Calculated properties

Crystal; Symmetry; Case; Functional; Remark; Isotropic ²⁷Al hyperfine coupling a [MHz]; Axial ²⁷Al hyperfine coupling b (A∥ = a + 2b) [MHz]
wurtzite AlN; P63mc; substitutional gallium on the aluminum site neighboring substitutional oxygen on the nitrogen site, charge 0, spin 1/2, about Cs symmetry, nucleus: Al with 4 N at 1.87 to 1.90 Å, 6.27 Å from the atom with the most spin, mean of 2 alike; HSE; "this charge is never the stable one; rough, as it's sensitive to the k-mesh; the isotropic part lacks core polarization"; 7.76; -0.12
θ-Al2O3; C2/m; Hf on Al's site next to Si on Al's site, charge -1, spin 1/2, on the Al site with 4 O at a mean 1.77 Å and the Al site with 6 O at a mean 1.93 Å, about Cs symmetry, nucleus: Al with 6 O at 1.82 to 2.03 Å, 4.59 Å from the atom with the most spin; r2SCAN on HSE06 geometries; the isotropic part lacks core polarization; 44.7; 1.98